{"formula": "C vacancy near the interface of SiO2 on 4H-SiC(11-20)", "case": "0.8 Å into the 4H-SiC from interface 2, at a site bonded to 1 O + 3 Si", "xc": "DFT-HSE06", "remark": "one site in one model; a metastable level; the defect moves or rebonds away from this site; includes a wider rearrangement of the stack; this method missed its lab check; includes rebonding", "fixed-geometry +1 → 0 level above the valence-band edge of 4H-SiC [eV]": 3.41, "Franck-Condon relaxation energy in charge state 0 after the vertical transition from +1 [eV]": 1.40, "fixed-geometry 0 → +1 level above the valence-band edge of 4H-SiC [eV]": 0.10, "Franck-Condon relaxation energy in charge state +1 after the vertical transition from 0 [eV]": 1.91, "configuration coordinate displacement ΔQ for the +1/0 transition [amu^½ Å]": 8.2}